Simulation summary

Compound  Symmetry  System  Method  Wavenumber of the lowest-lying optical phonon at the Brillouin zone centre (negative if imaginary) [cm-1]
GeSe  R-3m  +2.4% shear strain between [1-100] and [11-20]  LDA  68.74
monoclinic MgAgSe₂O₆  No. 12  +2.4% strain applied along the [100] axis  GGA-PBEsol  98.57